## Cs2SnBr2I4 in I4/mmm
PET-OMat-S (machine-learned potential) results
remark: without LO-TO splitting
highest zone-center phonon frequency: 184 cm⁻¹

## Bi2Sb2Se3Te3 in C2/m, ultrathin sheet, 2 layers
PBE+D3(BJ) results
computed band gap: 0.36 eV

## AgCa, (001)-oriented film, about 14 Å thick, with Ga for the outermost Ag
PBEsol+D3(BJ) results
density of states within about 0.2 eV of the Fermi level: 0.636 states/eV per atom

## InGa2PAs2 in P3m1, Pb substituting for In, 1 in 4
DFT-PBE results
substitution energy: 1.24 eV